Simulation summary

| Compound | Space group | Case | Theory | Remark | Result |
|---|---|---|---|---|---|
| BAs | F4̄3m, cubic | Ge_As at the As core of the 90° Shockley partial dislocation, Burgers vector 1/6⟨112⟩, line along ⟨110⟩, glide plane (111), core structure: glide set, with the double-period reconstruction, one defect per 13.5 Å of line | DFT (r2SCAN) | - | d_min(Ge–X) in bulk, X = any neighboring atom, charge state -1 2.07 angstrom; Löwdin atomic charge on Ge in the bulk (q = -1) 0.41 e |
| an extra Ge atom in amorphous Si2N2O | - | charge +1, mean over cells' lowest sites | DFT (r2SCAN) | this method missed its lab check; a learned potential made the glass; the guest binds to a flaw of the glass in some cells | nearest-neighbor distance of Ge 1.83 angstrom |